Calculated properties

Crystal  Symmetry  Case  Method  Remark  Result  measured
Li2PtSb  F-43m, #216  Li_Pt⁰, 32-site supercell, all Δμ = 0 relative to the elemental phases  SevenNet-0 (machine-learned potential)  -  energy of formation 0.47 eV  -
Li2Mn3NbO8  C2/m, #12  V_O⁰ (next to 1 Li and 3 Mn), 28-atom host supercell  PBEsol+U  doubtful: the moment doesn't fit the electron count, so bands are partly filled on this k-mesh  theoretical maximum bandgap in the neighbourhood of the Fermi energy 0.465 eV; theoretical HOMO-LUMO energy gap ΔEHL 0.000 eV  -
Hf3Ti3N4O6  Amm2, #38  V_O⁰ (next to 4 Ti), 48-site supercell, all Δμ = 0 relative to the elemental phases  DFT (PBEsol)  doubtful: it includes the strain energy of another functional's geometry  energy of formation 5.12 eV  -
CsCl-type cesium iodide  -  (110) facet, 6.6 Å thin film  DFT (PBE)  -  CBM depth below vacuum 1.61 eV  CsI (Pm-3m): electron affinity 0.1 eV